Computed values

ωB97M-V/SMD//B3LYP-D4 predicts that the aqueous oxidation of the Si-B bond of Si(OH)3-BH3⁻ (a cluster model of boron-doped silicon) by H2O2 (+3 explicit H2O, 1 M etchant, 1-step oxidation) (remark: this method missed its lab check) has a Gibbs free energy of association of the separated reactants into the reactant complex at 25 °C of 18.4 kJ mol⁻¹ and a relative Gibbs energy of the post-reaction complex (25 °C, separated reactants as zero) of -477.5 kJ mol⁻¹.

r2SCAN-D4/SMD//B3LYP-D4 predicts that Si-O bond breaking by HF(aq) together with H3O⁺(aq) in a cluster model of HSQ (SiH2(OH)-OSiH3) (reactants plus 3 explicit H2O, preformed etchant complex conc. 1 M, associative mechanism) (remark: this method missed its lab check) has a Gibbs free energy of association of the separated reactants into the reactant complex at 25 °C of 29.8 kJ mol⁻¹, a Gibbs free energy of the first transition state (Si-F bond formation and 3 H transfers) relative to the separated reactants at 25 °C of 56.8 kJ mol⁻¹, a Gibbs free energy of the first intermediate (adduct) relative to the separated reactants at 25 °C of 22.9 kJ mol⁻¹, a ΔG(IM2) relative to isolated reactants (adduct, T = 25 °C) of 45.4 kJ mol⁻¹, a G(INT3, adduct) − G(separated reactants) at 25 °C of 33.0 kJ mol⁻¹ and a relative Gibbs energy of the post-reaction complex (25 °C, separated reactants as zero) of 17.9 kJ mol⁻¹.

ωB97M-V/SMD//B3LYP-D4 gives ethylenediamine-assisted hydrolysis of the Si–C bond in the low-k organosilicate cluster model Si(OSiH3)3–CH3 in aqueous solution (3 extra explicit H2O, [etchant] = 1 M, associative pathway) (remark: this method missed its lab check) a Gibbs free energy of association of the separated reactants into the reactant complex at 25 °C of 30.0 kJ mol⁻¹, a relative Gibbs energy of TS1 (Si-O bond forming and H transfer, 25 °C, separated reactants taken as zero) of 73.8 kJ mol⁻¹, a free energy ΔG of the reaction intermediate referenced to infinitely separated reactants (adduct, 25 °C) of 49.8 kJ mol⁻¹, a Gibbs free energy of TS2 (Si–C bond cleavage with H transfer) relative to the separated reactants at 25 °C of 154.7 kJ mol⁻¹ and a relative Gibbs energy of the post-reaction complex (25 °C, separated reactants as zero) of -74.2 kJ mol⁻¹.

r2SCAN-D4/SMD//B3LYP-D4 gives the aqueous oxidation of the Ge-Si bond of Ge(SiH3)(OH)2-SiH3 (a cluster model of SiGe) by H2O2 with HF (3 further explicit waters, etchant at 1 mol/L, its parts already together, multistep oxidation) (remark: this method missed its lab check) a Gibbs free energy of association of the separated reactants into the reactant complex at 25 °C of 7.1 kJ mol⁻¹, a Gibbs free energy of the first transition state (Ge-F bond formation and 2 H transfers) relative to the separated reactants at 25 °C of 29.2 kJ mol⁻¹, a Gibbs free energy of the first intermediate (adduct) relative to the separated reactants at 25 °C of 28.2 kJ mol⁻¹, a Gibbs energy of the second transition state relative to the separated reactants (Si-F forms and Ge-F breaks, 25 °C) of 50.7 kJ/mol, a Gibbs energy of the second intermediate relative to the separated reactants (with the bond whole, 25 °C) of 36.8 kJ/mol and a G_rel of the 3rd TS (Ge–Si bond scission with H transfer, T = 25 °C, zero at isolated reactants) of 51.0 kJ mol⁻¹.

DLPNO-CCSD(T)/CBS//B3LYP-D4 plus ωB97M-V/SMD solvation predicts that the wet-etch reaction in which aqueous OH⁻ breaks the Si-Si bond of silicon modeled as a Si(OH)3-SiH3 cluster (no further explicit waters, etchant at 1 mol/L, associative path) (remark: this method missed its lab check; with so few waters the separated reactants lie too high, so the etchant seems too reactive) has a Gibbs free energy of association of the separated reactants into the reactant complex at 25 °C of -56.9 kJ mol⁻¹, a G_rel of the 1st TS (forming Si–O bond, 25 °C, zero at separated reactants) of 0.7 kJ mol⁻¹, a Gibbs free energy of the first intermediate (adduct) relative to the separated reactants at 25 °C of -36.7 kJ mol⁻¹, a ΔG of the second intermediate vs. separated reactants (bond broken, new group bound to the center, 25 °C) of -74.1 kJ mol⁻¹, a ΔG‡ for H transfer via TS3 measured from the separated reactants at 25 °C of -63.2 kJ mol⁻¹ and a relative Gibbs energy of the post-reaction complex (25 °C, separated reactants as zero) of -148.0 kJ mol⁻¹.

ωB97M-V/C-PCM//B3LYP-D4 gives the aqueous cleavage of the Si-O bond of Si(OH)2F-OSi(OH)3 (a cluster model of SiO2) by OH⁻ (no further explicit waters, etchant at 1 mol/L, associative path) (remark: this method missed its lab check; with so few waters the separated reactants lie too high, so the etchant seems too reactive) a Gibbs free energy of association of the separated reactants into the reactant complex at 25 °C of -103.2 kJ mol⁻¹, a relative Gibbs energy of TS1 (Si-O bond forming and H transfer, 25 °C, separated reactants taken as zero) of -66.5 kJ mol⁻¹, a free energy ΔG of the reaction intermediate referenced to infinitely separated reactants (adduct, 25 °C) of -112.9 kJ mol⁻¹, a free energy of the second transition state (Si–O bond breaking) relative to the isolated reactants at 25 °C of -75.8 kJ mol⁻¹ and a relative Gibbs energy of the post-reaction complex (25 °C, separated reactants as zero) of -86.7 kJ mol⁻¹.

PBE0-D3(BJ)/SMD//B3LYP-D4 predicts that the reaction of H3PO4(aq) with the silicon nitride model cage Si4(NH)6 that breaks the Si–N bond of Si(OH)-NH at one corner (remaining corners terminated with H) (3 extra explicit H2O, [etchant] = 1 M, associative pathway) (remark: this method missed its lab check) has a Gibbs free energy of association of the separated reactants into the reactant complex at 25 °C of -29.1 kJ mol⁻¹, a G_rel of the 1st TS (forming Si–O bond, 25 °C, zero at separated reactants) of -8.8 kJ mol⁻¹, a free energy ΔG of the reaction intermediate referenced to infinitely separated reactants (adduct, 25 °C) of -35.8 kJ mol⁻¹, a free energy of the second transition state (Si–N bond breaking) relative to the isolated reactants at 25 °C of -19.8 kJ mol⁻¹ and a relative Gibbs energy of the post-reaction complex (25 °C, separated reactants as zero) of -130.6 kJ mol⁻¹.

r2SCAN-D4/SMD//B3LYP-D4 predicts that the aqueous-phase reaction of HF2⁻ with GeH(OH)2-GeH3 (Ge cluster model) that breaks the Ge-Ge bond (3 extra explicit H2O, [etchant] = 1 M, associative pathway) (remark: this method missed its lab check) has a Gibbs free energy of association of the separated reactants into the reactant complex at 25 °C of 12.9 kJ mol⁻¹, a G_rel of the 1st TS (forming Ge–F bond, 25 °C, zero at separated reactants) of 41.2 kJ mol⁻¹, a Gibbs free energy of the first intermediate (adduct) relative to the separated reactants at 25 °C of 32.3 kJ mol⁻¹, a ΔG(TS2, Ge–Ge cleavage) vs. separated reactants at 25 °C of 111.3 kJ mol⁻¹, a ΔG of the second intermediate vs. separated reactants (bond broken, new group bound to the center, 25 °C) of 103.5 kJ mol⁻¹ and a relative free energy of TS3 (2 H transfers, 25 °C, isolated reactants = 0) of 95.4 kJ mol⁻¹.

r2SCAN-D4/SMD//B3LYP-D4 predicts that the wet-etch reaction in which aqueous OH⁻ breaks the Si-Si bond of silicon modeled as a SiH(SiH3)2-SiH3 cluster (3 extra explicit H2O, [etchant] = 1 M, associative pathway) (remark: this method missed its lab check) has a Gibbs free energy of association of the separated reactants into the reactant complex at 25 °C of 33.2 kJ mol⁻¹, a G_rel of the 1st TS (forming Si–O bond, 25 °C, zero at separated reactants) of 52.6 kJ mol⁻¹, a Gibbs free energy of the first intermediate (adduct) relative to the separated reactants at 25 °C of 38.5 kJ mol⁻¹, a ΔG(TS2, Si–Si cleavage) vs. separated reactants at 25 °C of 67.7 kJ mol⁻¹, a ΔG of the second intermediate vs. separated reactants (bond broken, new group bound to the center, 25 °C) of 48.8 kJ mol⁻¹ and a ΔG‡ for H transfer via TS3 measured from the separated reactants at 25 °C of 43.3 kJ mol⁻¹.

ωB97M-V/C-PCM//B3LYP-D4 predicts that Si(OH)2F–OSiH3 + H3O⁺(aq) (Si–O acid hydrolysis, SiO2 cluster model) (1 further explicit water, etchant at 1 mol/L, associative path) (remark: this method missed its lab check; with so few waters the separated reactants lie too high, so the etchant seems too reactive) has a Gibbs free energy of association of the separated reactants into the reactant complex at 25 °C of 23.8 kJ mol⁻¹, a free energy ΔG of the reaction intermediate referenced to infinitely separated reactants (adduct, 25 °C) of 68.7 kJ mol⁻¹ and a relative Gibbs energy of the post-reaction complex (25 °C, separated reactants as zero) of 49.8 kJ mol⁻¹.

r2SCAN-D4/SMD//B3LYP-D4 predicts that HF-induced Si–O scission in the Si(SiH3)3-OH cluster model of silicon under aqueous conditions (3 extra explicit H2O, [etchant] = 1 M, associative pathway) (remark: this method missed its lab check) has a Gibbs free energy of association of the separated reactants into the reactant complex at 25 °C of 15.7 kJ mol⁻¹, a Gibbs free energy of the first transition state (Si-F bond formation and 2 H transfers) relative to the separated reactants at 25 °C of 62.2 kJ mol⁻¹, a free energy ΔG of the reaction intermediate referenced to infinitely separated reactants (adduct, 25 °C) of 60.9 kJ mol⁻¹ and a relative Gibbs energy of the post-reaction complex (25 °C, separated reactants as zero) of 13.4 kJ mol⁻¹.

ωB97M-V/C-PCM//B3LYP-D4 predicts that the aqueous cleavage of the Si-O bond of Si(CH3)3-OSi(OH)3 (a cluster model of a silylated oxide or low-k film) by water (helped by ethylenediamine) (3 further explicit waters, etchant at 1 mol/L, associative path) (remark: this method missed its lab check) has a Gibbs free energy of association of the separated reactants into the reactant complex at 25 °C of 7.5 kJ mol⁻¹, a G_rel of the 1st TS (forming Si–O bond, 25 °C, zero at separated reactants) of 97.9 kJ mol⁻¹, a free energy ΔG of the reaction intermediate referenced to infinitely separated reactants (adduct, 25 °C) of 80.7 kJ mol⁻¹, a free energy of the second transition state (Si–O bond breaking) relative to the isolated reactants at 25 °C of 80.6 kJ mol⁻¹ and a relative Gibbs energy of the post-reaction complex (25 °C, separated reactants as zero) of 23.9 kJ mol⁻¹.

ωB97M-V/SMD//B3LYP-D4 gives HF/H3O⁺-mediated cleavage of the Sn–N bond in aqueous solution (oxidised tin nitride surface modelled as a Sn(OH)3-NHSn(OH)3 cluster) (explicit solvation by 3 extra waters, 1 molar etchant in preassociated form, bond from metal to entering group formed first) (remark: this method missed its lab check; includes the metal's uptake of water; the metal may hold too few waters; forms with a further bridge, which can be much lower, were left out) a Gibbs free energy of association of the separated reactants into the reactant complex at 25 °C of -111.9 kJ mol⁻¹, a G_rel of the 1st TS (forming Sn–F bond, 25 °C, zero at separated reactants) of -97.6 kJ mol⁻¹, a ΔG(INT) relative to isolated reactants (bond unbroken, new metal-bound group other than H₂O, T = 25 °C) of -167.8 kJ mol⁻¹, a free energy of the second transition state (Sn–N bond breaking) relative to the isolated reactants at 25 °C of -86.4 kJ mol⁻¹ and a relative Gibbs energy of the post-reaction complex (25 °C, separated reactants as zero) of -165.7 kJ mol⁻¹.

r2SCAN-D4/SMD//B3LYP-D4 predicts that the HF2⁻-induced splitting of the Ti–O bond in a water-solvated titanium silicate cluster (Ti(OH)3-OSi(OH)3) (1 M etchant, 3 more waters treated explicitly, bond from the metal to the incoming group forms first) (remark: this method missed its lab check; includes the metal's uptake of water; the metal may hold too few waters; forms with a further bridge, which can be much lower, were left out) has a Gibbs free energy of association of the separated reactants into the reactant complex at 25 °C of -22.1 kJ mol⁻¹, a G_rel of the 1st TS (forming Ti–F bond, 25 °C, zero at separated reactants) of -4.6 kJ mol⁻¹, a G(first intermediate) − G(separated reactants) at 25 °C (intermediate with the bond intact and a new non-water group on the metal) of -39.8 kJ mol⁻¹, a G_rel(TS2) at 25 °C (Ti–F bond making, isolated reactants = 0) of -27.9 kJ mol⁻¹, a Gibbs free energy change at 25 °C from the separated reactants to the second intermediate, with the bond intact and a new non-water ligand on the metal center of -70.7 kJ mol⁻¹ and a relative free energy of TS3 (2 H transfers, 25 °C, isolated reactants = 0) of -28.4 kJ mol⁻¹.

LC-ωPBE-D3(BJ)/SMD//B3LYP-D4 gives the aqueous cleavage of the B-N bond of B(NH2)(OH)-NHB(NH2)2 (a cluster model of boron nitride) by acid hydrolysis with H3O⁺ (3 extra explicit H2O, [etchant] = 1 M, associative pathway) (remark: this method missed its lab check) a Gibbs free energy of association of the separated reactants into the reactant complex at 25 °C of -4.5 kJ mol⁻¹, a G_rel of the 1st TS (forming B–O bond, 25 °C, zero at separated reactants) of 19.6 kJ mol⁻¹, a Gibbs free energy of the first intermediate (adduct) relative to the separated reactants at 25 °C of -0.5 kJ mol⁻¹, a free energy of the second transition state (2 hydrogen transfers) with respect to the isolated reactants at 25 °C of 0.5 kJ mol⁻¹, a ΔG(IM2) relative to isolated reactants (adduct, T = 25 °C) of -33.1 kJ mol⁻¹ and a relative free energy of TS3 (3 H transfers, 25 °C, isolated reactants = 0) of 8.2 kJ mol⁻¹.

ωB97M-V/C-PCM//B3LYP-D4 predicts that the aqueous oxidation of the Si-Si bond of SiH3-SiH3 (a cluster model of silicon) by H2O2 with H3O⁺ (microsolvated by 3 additional waters, 1 M etchant with its components preassociated, oxidation in a single step) (remark: this method missed its lab check) has a Gibbs free energy of association of the separated reactants into the reactant complex at 25 °C of 29.4 kJ mol⁻¹, a Gibbs energy of the transition state relative to the separated reactants (2 Si-O bonds form, Si-Si breaks, O-O breaks and 3 H transfers, 25 °C) of 127.5 kJ/mol and a relative Gibbs energy of the post-reaction complex (25 °C, separated reactants as zero) of -496.0 kJ mol⁻¹.